Computed values

Crystal; Symmetry; Case; Functional; Result; measured
Y₈Si₆H₇Br₈F₂₁; P1; -; r²SCAN; theoretical smallest direct gap 2.36 eV; -
Be₄MgSe₅; I4̄; -; HSE; theoretical smallest direct gap 4.07 eV; -
LaSi₂; P6/mmm; -; r²SCAN; "ρ_calc 4.98 g/cm^3; atomisation energy per atom 5.09 eV atom⁻¹; N(E_F) 0.693 per eV per atom"; LaSi2 (I41/amd): density = 5.14 g/cm³ (X-ray)
OsAc₃; P6₃22; -; anisotropic Eliashberg theory in r2SCAN; anisotropic Migdal–Eliashberg critical temperature T_c calculated with r²SCAN 0.4 K; -
Lu4HfMo3O14; R-3; -; r2SCAN+U; formation energy -3.14 eV atom⁻¹; -
GdYC4; Cmmm; -; r²SCAN; "ρ_calc 5.69 g/cm^3; ΔE vs. competing phases 46 meV atom⁻¹; N(E_F) 0.28 per eV per atom"; -
In₃KCl₆; Pmc2₁; -; r2SCAN+rVV10; "ω_p,a 2.68 eV; ω_p,b 2.34 eV; intraband plasma frequency for c-axis polarisation 2.55 eV; intraband plasma frequency maximised over crystal directions 2.68 eV"; -
TlTe₃; Im3̄m; -; r2SCAN+rVV10; mean atomic volume 31.9 Å³ per atom; -
ZnSrOTe; R3m; carriers: holes; a thermal average over PBEsol's bands (fitted to HSE06's, with spin-orbit coupling); hole transport effective mass m*_σ from HSE06 bands 0.343 m_e; -
Rh₄Ru₇Li; P6̄m2; -; r²SCAN; "modulus of rigidity 123 GPa; tensile modulus 316 GPa"; -
Al₁₄Zn₃Ta₂Ge; P2₁/m; -; r²SCAN; bulk modulus B 107 GPa; -
CsXeF5; Pnma; -; r2SCAN+rVV10; "ρ_calc 4.66 g/cm^3; ΔE vs. competing phases -34 meV atom⁻¹; atomisation energy per atom 2.25 eV atom⁻¹"; -
Cs2TiO3; Cmce; -; r2SCAN+U; total magnetic moment per atom 0.00 μB/atom; -
L10 NiCo; P4/mmm; (101) facet; r²SCAN; surface energy per unit area 2.28 J m⁻²; -
TaScBe₂O₆; R3̄; -; r²SCAN; formation energy -3.16 eV atom⁻¹; -
BaAg6Mg2Ge4O12; C2/m; -; r²SCAN; "ρ_calc 6.56 g/cm^3; ΔE vs. competing phases 22 meV atom⁻¹; atomisation energy per atom 4.56 eV atom⁻¹; N(E_F) 0.03 per eV per atom"; -
SrGe8; P-3m1; temperature: 300; Boltzmann equation in PET-MAD, on a structure that the potential relaxed and DFT didn't; "MLIP-BTE average phonon linewidth normalized by frequency at room temperature 0.82 %; fractional contribution of the wave-like channel to κ_ph at room temperature from the BTE using a machine-learning potential (MLP) 1.46 %; Γ_4ph/Γ_total of heat-carrying modes (300 K, BTE, ML potential) 6.8 %; κ-weighted median phonon MFP (MLIP, BTE, 300 K) 48.3 nm"; -
Pt2B; P63/mmc; -; GGA-PBEsol; formation energy -0.22 eV atom⁻¹; -
VAlO₄; P1̄; -; DD-RSH-CAM; theoretical DD-RSH-CAM minimum direct gap minus fundamental gap 0.04 eV; -
MgCu5Cd4; P4/mmm; -; r²SCAN; CIELAB a* − b* 11; -
SnCdBaP₂; R3̄m; temperature: 300; Boltzmann equation in PET-MAD, on a structure that the potential relaxed and DFT didn't; "mean lattice thermal conductivity κ_L at room temperature (BTE, machine learning potential) 3.78 W/m-K; average isotopically pure lattice thermal conductivity at room temperature (BTE, machine-learning potential) 3.95 W/m-K; MLIP-BTE average phonon linewidth normalized by frequency at room temperature 1.28 %; fractional contribution of the wave-like channel to κ_ph at room temperature from the BTE using a machine-learning potential (MLP) 3.50 %; Γ_4ph/Γ_total of heat-carrying modes (300 K, BTE, ML potential) 15.1 %; κ-weighted median phonon MFP (MLIP, BTE, 300 K) 24.8 nm"; -
GaZnYCaAs₂O₂; R3m; -; HSE; "HSE06 Fermi surface complexity factor for electrons 6; effective mass m* of electrons along the axis of smallest mass from the HSE06 hybrid functional 0.10 m_e; minimum vertical separation between the two lowest conduction bands near the CBM (HSE06) 1.07 eV; assured N_v*K* for electrons (HSE06) 6; assured electron density-of-states effective mass (HSE06) 0.47 m_e; smallest HSE06 direct gap between the first and second conduction bands near the band edge (up to 5 eV) 1.07 eV"; -
ordered PtSe₀.₂₅S₀.₇₅; P4̄m2; -; r²SCAN; theoretical smallest direct gap 0.62 eV; -
PtPd₃Tl₂Te₆; P3̄m1; -; r2SCAN+rVV10; total magnetic moment per atom 0.00 μB/atom; -